Within r2SCAN and r2SCAN+rVV10, KLaGeS4 [P21] (remark: signs depend on the cell's orientation) is found to have an ions' part of the Pockels coefficient (r22) of -1.05 pm/V, an ions' part of the Pockels coefficient (r12) of 1.21 pm/V, an ions' part of the Pockels coefficient (r32) of 0.90 pm/V, an ions' part of the Pockels coefficient (r61) of 0.28 pm/V, an ions' part of the Pockels coefficient (r52) of -0.63 pm/V and an ions' part of the Pockels coefficient (r43) of 0.06 pm/V.
Br$_4$CsTl [P2$_1$2$_1$2$_1$] was studied in r2SCAN and r2SCAN+rVV10 (remark: signs depend on the cell's orientation), where its ions' part of the Pockels coefficient (r52) equals 3.19 pm/V, its ions' part of the Pockels coefficient (r63) equals 1.08 pm/V and its ions' part of the Pockels coefficient (r41) equals 0.77 pm/V.
Within r2SCAN, BaCu$_2$S$_3$SeSi [P1] (remark: signs depend on the cell's orientation) is found to have an ions' part of the Pockels coefficient (r32) of 0.69 pm/V, an ions' part of the Pockels coefficient (r22) of -0.31 pm/V, an ions' part of the Pockels coefficient (r53) of 0.80 pm/V, an ions' part of the Pockels coefficient (r43) of 0.12 pm/V, an ions' part of the Pockels coefficient (r31) of 0.36 pm/V and an ions' part of the Pockels coefficient (r61) of -0.36 pm/V.
AsO$_4$Zr [Cm] was studied in r2SCAN (remark: signs depend on the cell's orientation), where its ions' part of the Pockels coefficient (r33) equals -1.10 pm/V, its ions' part of the Pockels coefficient (r11) equals 1.07 pm/V, its ions' part of the Pockels coefficient (r31) equals -0.98 pm/V, its ions' part of the Pockels coefficient (r53) equals -0.90 pm/V, its ions' part of the Pockels coefficient (r13) equals -1.03 pm/V and its ions' part of the Pockels coefficient (r62) equals -0.84 pm/V.
Within r2SCAN and r2SCAN+rVV10, GeS$_4$Tl$_4$ [Cc] (remark: signs depend on the cell's orientation) is found to have an ions' part of the Pockels coefficient (r11) of -10.0 pm/V, an ions' part of the Pockels coefficient (r42) of -3.07 pm/V, an ions' part of the Pockels coefficient (r31) of -2.86 pm/V, an ions' part of the Pockels coefficient (r51) of -3.00 pm/V, an ions' part of the Pockels coefficient (r33) of 1.70 pm/V and an ions' part of the Pockels coefficient (r13) of -2.40 pm/V.
La3Si6N11 [P4bm] was studied in r2SCAN (remark: signs depend on the cell's orientation), where its ions' part of the Pockels coefficient (r33) equals -2.43 pm/V, its ions' part of the Pockels coefficient (r13) equals -1.44 pm/V and its ions' part of the Pockels coefficient (r51) equals -0.21 pm/V.
Within r2SCAN, NaNd3GeS7 [P63] (remark: signs depend on the cell's orientation) is found to have an ions' part of the Pockels coefficient (r33) of -1.12 pm/V, an ions' part of the Pockels coefficient (r13) of 1.20 pm/V, an ions' part of the Pockels coefficient (r51) of 0.15 pm/V and an ions' part of the Pockels coefficient (r41) of -0.14 pm/V.
Within r2SCAN, AsB$_2$P [P-4m2] (remark: signs depend on the cell's orientation) is found to have an ions' part of the Pockels coefficient (r13) of -0.18 pm/V and an ions' part of the Pockels coefficient (r51) of -0.18 pm/V.